| formula | symmetry | system | observed | functional | remark | result |
|---|---|---|---|---|---|---|
| Ni2In9 | P2/m | - | - | r2SCAN | - | states at the Fermi level per eV per atom of its element (Ni 3d) 0.43; states at the Fermi level per eV per atom of its element (In 5s) 0.074; states at the Fermi level per eV per atom of its element (In 5p) 0.31 |
| BaSr2Pd2 | Cmc21 | - | - | r²SCAN+rVV10 | - | reflectance (450 nm) 41 %; reflectance (550 nm) 45 %; reflectance (633 nm) 46 %; reflectance (650 nm) 48 % |
| YPSe | Pnma | - | - | r2SCAN | - | bulk modulus 75 GPa |
| SrLa5Sb6 | C2/m | - | - | r²SCAN+rVV10 | metallic, and in good metals electrons carry most of the heat | bulk over shear modulus 2.11; longitudinal sound speed 3.80 km/s; transverse sound speed 2.05 km/s; mean sound speed 2.29 km/s; Debye temperature 208 K; minimum lattice thermal conductivity 0.41 W/(m K) |
| CoFe2F8 | I-42m | - | - | r²SCAN+U | - | volume 11.1 Å³ per atom |
| La4In3Ga | P4/mmm | - | - | r2SCAN | - | electrons per atom (filled shells, In 5p) 1.9; band centre from the Fermi level (filled shells, In 5p) -1.45 eV; electrons per atom (filled shells, Ga 4s) 1.3; band centre from the Fermi level (filled shells, Ga 4s) -5.95 eV; electrons per atom (filled shells, Ga 4p) 1.9; band centre from the Fermi level (filled shells, Ga 4p) -1.50 eV |
| Hf2Au | I4/mmm | - | - | r2SCAN | metallic, and in good metals electrons carry most of the heat | electronic thermal conductivity by Wiedemann Franz at 300 K 34 W/(m K); bulk over shear modulus 2.20; longitudinal sound speed 3.91 km/s; transverse sound speed 2.08 km/s; mean sound speed 2.32 km/s; Debye temperature 254 K; minimum lattice thermal conductivity 0.60 W/(m K) |
| CrNiRu | P21/m | - | - | r2SCAN | - | resistivity times mean free path along worst axis 20.7 ×10⁻¹⁶ Ω m² |
| Sr3Pd6Ga2 | Im-3m | - | - | r2SCAN | - | quadrupole coupling size (Pd) 166 MHz; highest NQR line (Pd) 48.9 MHz; field gradient Vzz (Ga) 10.4 ×10²¹ V/m²; field gradient's asymmetry (Ga) 0.00; quadrupole coupling size (Ga) 43.0 MHz; highest NQR line (Ga) 21.5 MHz |
| Sn3TeSeS | P21/m | - | - | r²SCAN+rVV10 | - | electron mass within layers 0.19 m_e; electron density of states mass 0.30 m_e; effective density of conduction states at 300 K 4e+18 per cm³; distance to the next conduction band 0.97 eV; hole mass 0.27 m_e; hole mass within layers 0.24 m_e |
| Te6O11Cl2 | Cmcm | - | density 5.52 g/cm³ (X-ray density) | r²SCAN+rVV10 | - | energy above hull 0.0 meV/atom; cohesive energy 3.68 eV/atom; density 5.52 g/cm³; formation energy with spin-orbit coupling -1.087 eV/atom |
| YNi2 | P6/mmm | - | - | r2SCAN | - | colour CIELAB (L*) 81; colour CIELAB (a*) -1; colour CIELAB (b*) 1; colour CIELAB (C*) 2 |
| CaMnMo2O8 | I-4m2 | - | - | r²SCAN+U shifted to the HSE06 gap | - | refractive index at long wavelengths 2.00; electronic permittivity 4.00; refractive index at 589 nm 2.05; birefringence at long wavelengths 0.088; birefringence at 589 nm 0.095; Abbe number 29 |
| YNi6Pt6 | Immm | - | - | r2SCAN | - | site moments (Y) -0.04 μB |
| C3H11ClNOP | P-1 | - | - | r²SCAN+rVV10 | - | energy above hull 55 meV/atom; cohesive energy 3.89 eV/atom; density 1.37 g/cm³ |
| C3H4N6O2 | P21/c | - | - | r²SCAN+rVV10 | - | hole mass (along a) 3.1 m_e; hole mass (along b) 5.4 m_e; hole mass (normal to the ab plane) 44 m_e |
| CuMn2O4 | I41/amd | - | - | r²SCAN+U | - | interband ε2 (3 eV) 1.9; interband ε2 (5 eV) 4.0 |
| Cs4VS4 | P42/nmc | - | - | r²SCAN+rVV10 shifted to the HSE06 gap | - | refractive index at 589 nm (across c) 2.10; refractive index at 589 nm (along c) 1.98 |
| KEuPd4 | F-43m | 151Eu Mössbauer resonance | - | r2SCAN | - | isomer shift against EuF3 (Eu) -7.5 mm/s; quadrupole coupling (Eu) 0.00 mm/s |
| CsRbNaBi | P-3m1 | - | - | r²SCAN+rVV10 | - | energy above hull 3 meV/atom; cohesive energy 1.84 eV/atom; density 4.20 g/cm³; formation energy with spin-orbit coupling -0.512 eV/atom |
| SrWO4 | Cmc21 | - | - | r²SCAN shifted to the HSE06 gap | - | onset of direct absorption at 1 per μm 4.21 eV; calculated onset above band gap 0.46 eV; onset of direct absorption at 10 per μm 4.64 eV; direct absorption at 589 nm 0.00 per μm; efficiency of an ideal solar cell 0.5 μm thick by direct absorption 0.0 % |
| Ca3Sc2NpN6 | C2/m | - | - | r²SCAN shifted to the HSE06 gap | - | refractive index at long wavelengths 2.58; electronic permittivity 6.66; refractive index at 589 nm 2.75; birefringence at long wavelengths 0.148; birefringence at 589 nm 0.190; Abbe number 11 |
| Mg4IrAu2 | R-3m | - | - | r2SCAN | - | bulk modulus 87 GPa |
| RbKOs2O8 | I-4m2 | - | - | r2SCAN | - | electron density of states mass 9.9 m_e; effective density of conduction states at 300 K 7.9e+20 per cm³; distance to the next conduction band of its spin 0.09 eV; distance to the conduction bottom of the other spin 0.25 eV; hole mass 9.2 m_e; hole density of states mass 4.9 m_e |
| Cu2PtGa | P4/mmm | - | - | r2SCAN | - | absorption of a small sphere in water (400 to 700 nm) 19 μm²/μm³; absorption of a small sphere in water (700 to 1350 nm) 4.4 μm²/μm³ |
| Ni2Pd5Au2 | P-1 | - | - | r2SCAN | - | nearest neighbours (Ni–Pd) 2.59 Å; nearest neighbours (Ni–Au) 2.71 Å |
| CaCuGa4 | Cmcm | - | - | r2SCAN | - | mean Bader charge (Ca) 1.34 e; mean Bader charge (Cu) -0.55 e; mean Bader charge (Ga) -0.20 e |
| RhIrAl2 | Fm-3m | - | - | r2SCAN | - | interband ε2 (3 eV) 11; interband ε2 (5 eV) 6.1 |
| Na3ScMo2O6 | C2/m | - | - | HSE06 | - | calculated least direct gap 3.74 eV |
| In4Ge | C2/m | - | - | r2SCAN | - | elastic constant (C44) 5.4 GPa; elastic constant (C55) 5.8 GPa; elastic constant (C66) 8.2 GPa; elastic constant (C15) -0.1 GPa; elastic constant (C25) 0.4 GPa; elastic constant (C35) -0.2 GPa |
| CrB-type NdGa | - | - | - | r2SCAN | - | states at the Fermi level 0.78 per eV per atom |
| EuSi6ON8 | Imm2 | - | - | r2SCAN | - | site moments (Eu) 6.80 μB |